First-principles data

Rb2CrCl4 in I4/mmm by DFT (r2SCAN) => net magnetic moment μ 0.57 μ_B/atom
TaNb4Fe in C2/m by hybrid DFT (HSE06) => net magnetic moment μ 0.11 μ_B/atom
orthorhombic MoTlO4 in No. 65 by HSE12 => net magnetic moment μ 0.17 μ_B/atom
FeRh2Ge, (100) thin film, thickness ≈ 8 Å, indices referred to the ordered cell, Mn substituted for the outermost Fe by DFT (r2SCAN) => net magnetic moment μ 1.14 μ_B/atom
BaVS3 (barium vanadium sulfide), (110) thin film, ~11 Å thick by vdW-DF-cx => net magnetic moment μ 0.09 μ_B/atom
GdPt2In in P63/mmc, (10-10) surface, 7.9 Å film by PBEsol+SOC => net magnetic moment μ 1.76 μ_B/atom
hexagonal Co3Ni3Cu in No. 176, (0001)-oriented surface, 10.0 Å thick film by DFT (LDA) => net magnetic moment μ 0.97 μ_B/atom
tetragonal Mg3VRh4 in No. 123 by SCAN+rVV10 => net magnetic moment μ 0.03 μ_B/atom